{"compound": "a single Ru adatom on Co(0001) with Pb in a quarter of its top layer", "method": "RPBE", "remark": "not checked against measurements; the adatom is metastable, as it's lower once it enters or rearranges the surface; the added element's arrangement is assumed", "E_d (hopping, easiest direction) [eV]": 0.917, "exchange diffusion barrier with a surface atom [eV]": 1.075}
{"compound": "gas-phase dissociative electron attachment e⁻ + Sn(OH)(OiPr) → Sn(OiPr)⁻ + OH", "method": "B2GP-PLYP-D3(BJ)//ωB97X-D3(BJ)", "remark": "not checked against measurements", "thermodynamic threshold energy at 0 K [eV]": 3.19}
{"compound": "HCOOH adsorbed on bare W(110)", "system": "coverage 0.88 per nm², intact", "method": "rev-vdW-DF2", "minimum C-W distance between adsorbate C and surface W [Å]": 2.20}
{"compound": "alpha-quartz SiO2", "space_group": "P3221", "system": "Gd on Si's site", "method": "r2SCAN with HSE06 band edges + a polaron self-interaction correction", "remark": "a charge may not be stable; the host's gap may be too narrow; the carriers probably lie mostly on the host's atoms; this method missed its lab check; 4f levels left out", "charge-state transition level (0/-) referenced to the VBM [eV]": 2.60, "charge-state transition level (0/-) under the CBM [eV]": 5.20}
{"compound": "amorphous Al2O3 with 7.2 OH/nm²", "system": "reaction [C5H7O2]* + Ru(EtCp)2 → EtCp* + [C5H7O2]Ru(EtCp)* (Ru(EtCp)2 = bis(ethylcyclopentadienyl)ruthenium) at a full inhibitor layer of acetylacetone (enol) (bound by Hacac + OH* → C5H7O2* + H2O; 3.6 per nm²), less one molecule per cell,, 1.11 nm² supercell, gas pressure 10 Pa", "method": "transition-state theory on optB88-vdW//r2SCAN+rVV10", "remark": "not checked against measurements; from a constrained structure, not a true saddle; one patch of a glass that a learned potential made; the final products' energy is unknown; the slab has a lower form; with estimated vibrations", "log10 of the net rate per site in s⁻¹ at 150 °C, ignoring competing reactions": -63.8, "log10 of the net rate per site in s⁻¹ at 250 °C, ignoring competing reactions": -52.1, "log10 of the net rate per site in s⁻¹ at 350 °C, ignoring competing reactions": -44.1}
{"compound": "indium zinc oxide (amorphous, 5 In per 1 Zn)", "system": "O atom (bonded to 3 In and 1 Zn; 2.70 Å from the defect) at an O vacancy (charge +2; the missing O was bonded to 4 In; nearest metals In at 2.3 Å, In at 2.5 Å, In at 2.6 Å, In at 2.7 Å and Zn at 3.2 Å)", "method": "LAK on r2SCAN geometries", "remark": "such values missed their lab check; a learned potential made the glass", "¹⁷O C_Q [MHz]": -2.28}
{"compound": "the gas-phase dissociative ionization e⁻ + Se(SiH3)2 → Se(SiH3)⁺ + SiH3 + 2 e⁻", "method": "r2SCAN-D4//ωB97X-D3(BJ)", "remark": "not checked against measurements", "thermodynamic threshold energy at 0 K [eV]": 12.24}
{"compound": "monoclinic (P21/c) Hf0.5Zr0.5O2 with Er on 18.8% of the cation sites and compensating vacancies on 4.69% of the O sites", "system": "stress-free, one quasi-random Hf13Zr13Er6O61 cell", "method": "r2SCAN+rVV10", "monoclinic β angle [deg]": 98.6, "volume per cation [Å³]": 35.53}